First-principles data

α-Al2O3 in R-3c, no. 167, Ir in an interstitial position, charge 0, spin 1/2, about C1 symmetry, nucleus: O with 3 Al at 1.81 to 1.98 Å and 1 Ir at 2.05 Å, 2.05 Å from the atom with the most spin by DD-PBE0 on HSE06 geometries (remark: this charge is never the stable one) -> isotropic ¹⁷O hyperfine coupling a -27.4 MHz, axial ¹⁷O hyperfine coupling b (A∥ = a + 2b) -9.77 MHz, quadrupole coupling eQVzz/h of ¹⁷O 2.68 MHz, net spin on the atom (in its Voronoi cell) 0.059 electrons
m-HfO2, complex of a Lu substitutional on Hf and a S substitutional on O, charge 0, spin 1/2, on the O site with 3 Hf at a mean 2.08 Å, about C1 symmetry, nucleus: O with 3 Hf at 2.08 to 2.15 Å, 2.57 Å from the atom with the most spin by hybrid DFT (HSE06) (remark: this charge is never the stable one) -> isotropic ¹⁷O hyperfine coupling a -7.13 MHz, axial ¹⁷O hyperfine coupling b (A∥ = a + 2b) -4.99 MHz, quadrupole coupling eQVzz/h of ¹⁷O -1.39 MHz, field-gradient asymmetry η 0.89, net spin on the atom (in its Voronoi cell) 0.029 electrons, net s spin on the atom (in its PAW sphere) 0.001 electrons